Simulation summary

| Compound | Space group | Case | Method | Remark | Result |
|---|---|---|---|---|---|
| Ni$_{2}$Zr | I4/mmm, #139 | - | PBEsol | - | electronic density of states near the Fermi level (within about 0.4 eV) 0.847 states/eV per atom |
| Co$_{2}$IrSc$_{4}$ | R$\bar{3}$m, #166 | substitutional Al impurity at the Co site, 1 out of 8 | vdW-DF2 | - | electronic density of states near the Fermi level (within about 0.4 eV) 0.650 states/eV per atom |
| Pt4CoZn3 | Fmmm | - | PBEsol | doubtful: it relaxed to a cell whose proportions differ from the given one's by over 8% | electronic density of states near the Fermi level (within about 0.4 eV) 0.604 states/eV per atom; electron spin polarization in an energy window around E$_{F}$ -47.99 %; highest spin magnetic moment among all atomic sites 1.788 μ_B |
| CGe$_{4}$Si$_{3}$ | Cm, #8 | - | PBEsol | - | electronic density of states near the Fermi level (within about 0.4 eV) 0.093 states/eV per atom |
| AsBaY | I4/mmm, #139 | - | PBEsol | - | electronic density of states near the Fermi level (within about 0.4 eV) 0.999 states/eV per atom |
| Al$_{3}$As$_{5}$Ga$_{3}$N | Pm, #6 | neutral Ga on the Al site (next to 1 N), 24-atom supercell | HSE06 | - | electronic density of states near the Fermi level (within about 0.4 eV) 0.008 states/eV per atom |
| Al$_{6}$Fe | Cmcm, #63 | substitutional Ni impurity at the Al site (site 3 of 3), 1 out of 24 | r2SCAN+rVV10 | - | electronic density of states near the Fermi level (within about 0.4 eV) 0.302 states/eV per atom |
| Al$_{6}$Cu$_{3}$Ru | P3m1, #156 | substitutional Pb impurity at the Al site (site 1 of 6), 1 out of 18 | OFR2 | - | electronic density of states near the Fermi level (within about 0.4 eV) 0.224 states/eV per atom |
| AsNTi$_{2}$ | R3m, #160 | neutral Ti vacancy (site 1 of 2), 28-atom supercell | HSE06 | - | electronic density of states near the Fermi level (within about 0.4 eV) 0.316 states/eV per atom |
| Ge$_{6}$SiSn | R3, #146 | neutral Ge on the Sn site, 32-atom supercell | GFN1-xTB (tight binding) | - | electronic density of states near the Fermi level (within about 0.4 eV) 0.294 states/eV per atom |
| BaMgAu2Ga | I-4m2 | neutral Au vacancy, 25-atom cell | PBEsol | - | electronic density of states near the Fermi level (within about 0.4 eV) 0.544 states/eV per atom |
| Nb$_{5}$Ru$_{3}$ | P4/mmm, #123 | - | HISS | - | electronic density of states near the Fermi level (within about 0.4 eV) 0.682 states/eV per atom |
| Hf$_{4}$N$_{4}$Nb | I4/m, #87 | neutral Nb vacancy, 36-atom supercell | PBEsol | - | electronic density of states near the Fermi level (within about 0.4 eV) 0.306 states/eV per atom |
| AlIr$_{2}$Pt$_{3}$ | Cmmm, #65 | - | PBEsol | - | electronic density of states near the Fermi level (within about 0.4 eV) 1.006 states/eV per atom |
| BCo$_{6}$Zr$_{2}$ | Fm$\bar{3}$m, #225 | - | r2SCAN | - | electronic density of states near the Fermi level (within about 0.4 eV) 0.392 states/eV per atom; electron spin polarization in an energy window around E$_{F}$ -54.38 %; highest spin magnetic moment among all atomic sites 0.724 μ_B |
| C$_{5}$Ta$_{4}$Ti | R$\bar{3}$m, #166 | substitutional B impurity at the C site (site 2 of 3), 1 out of 20 | HSE12s | - | electronic density of states near the Fermi level (within about 0.4 eV) 0.256 states/eV per atom |
| ε-Co$_{3}$N | - | substitutional Ge impurity at the Co site, 1 out of 18 | SOGGA | - | electronic density of states near the Fermi level (within about 0.4 eV) 1.210 states/eV per atom; electron spin polarization in an energy window around E$_{F}$ -46.87 %; total spin magnetic moment of the cell 12.97 μ_B; highest spin magnetic moment among all atomic sites 1.172 μ_B |
| MnS$_{2}$ | - | substitutional P impurity at the S site in a sheet, 1 out of 24 | PBEsol | doubtful: the moment doesn't fit the electron count, so bands are partly filled on this k-mesh | electronic density of states near the Fermi level (within about 0.4 eV) 0.394 states/eV per atom; electron spin polarization in an energy window around E$_{F}$ -26.16 %; total spin magnetic moment of the cell 31.82 μ_B; highest spin magnetic moment among all atomic sites 2.593 μ_B |
| Al$_{2}$CN$_{2}$Ti$_{5}$ | R$\bar{3}$m, #166 | neutral N on the C site, 40-atom supercell | r2SCAN | - | electronic density of states near the Fermi level (within about 0.4 eV) 0.428 states/eV per atom |
| NiSbTi | F$\bar{4}$3m, #216 | substitutional Cu impurity at the Ni site, 1 out of 8 | TM | - | electronic density of states near the Fermi level (within about 0.4 eV) 1.149 states/eV per atom |
| IrNi$_{7}$Pt$_{4}$ | P$\bar{3}$m1, #164 | - | AM05 | - | electronic density of states near the Fermi level (within about 0.4 eV) 1.457 states/eV per atom; electron spin polarization in an energy window around E$_{F}$ -46.74 %; highest spin magnetic moment among all atomic sites 0.794 μ_B |
| N$_{2}$Ti$_{4}$Zr | R$\bar{3}$m, #166 | substitutional Fe impurity at the Ti site (site 2 of 2), 1 out of 16 | r2SCAN | - | electronic density of states near the Fermi level (within about 0.4 eV) 0.770 states/eV per atom; electron spin polarization in an energy window around E$_{F}$ 3.31 %; total spin magnetic moment of the cell 0.849 μ_B; highest spin magnetic moment among all atomic sites 2.912 μ_B |
| AuSi$_{3}$V$_{12}$ | Pmmm, #47 | substitutional Fe impurity at the vanadium site (site 4 of 5), 1 out of 24 | PBEsol | - | electronic density of states near the Fermi level (within about 0.4 eV) 1.125 states/eV per atom |
| AsB$_{5}$N$_{4}$ | Imm2, #44 | - | LDA | - | electronic density of states near the Fermi level (within about 0.4 eV) 0.020 states/eV per atom |
| Hf$_{3}$Te$_{2}$ | I4/mmm, #139 | substitutional Na impurity at the Hf site (13-fold site), 1 out of 15 | rVV10 | - | electronic density of states near the Fermi level (within about 0.4 eV) 0.574 states/eV per atom |
| Ge$_{4}$Ni$_{3}$Pt$_{3}$ | Amm2, #38 | neutral Ge vacancy (next to 4 Ni and 4 Pt), 30-atom supercell | r2SCAN+rVV10 | - | electronic density of states near the Fermi level (within about 0.4 eV) 0.428 states/eV per atom |
| GaNi$_{14}$V | P4/mmm, #123 | - | N12 | - | electronic density of states near the Fermi level (within about 0.4 eV) 1.471 states/eV per atom; electron spin polarization in an energy window around E$_{F}$ -27.87 %; highest spin magnetic moment among all atomic sites 0.531 μ_B |
| Au$_{12}$BiIn$_{3}$ | Amm2, #38 | neutral In interstitial, 32-atom supercell | OFR2 | - | electronic density of states near the Fermi level (within about 0.4 eV) 0.283 states/eV per atom |
| AsLa$_{4}$S$_{2}$Sn | P2/m, #10 | substitutional Si impurity at the As site, 1 out of 4 | HSE06 | - | electronic density of states near the Fermi level (within about 0.4 eV) 0.246 states/eV per atom |
| MoPd$_{4}$V | P4/mmm, #123 | - | PBEsol | - | electronic density of states near the Fermi level (within about 0.4 eV) 0.874 states/eV per atom |
| BiIn$_{2}$O$_{5}$ | C2/c, #15 | substitutional N impurity at the O site (next to 2 Bi and 2 In), 1 out of 20 | r2SCAN | doubtful: the average over energy may be far from the value at the Fermi level itself, and can even change the other way | electronic density of states near the Fermi level (within about 0.4 eV) 0.153 states/eV per atom |
| hexagonal OZr | P$\bar{6}$2m, #189 | substitutional Cu impurity at the Zr site (6-fold site), 1 out of 18 | r2SCAN+SOC | - | electronic density of states near the Fermi level (within about 0.4 eV) 0.232 states/eV per atom |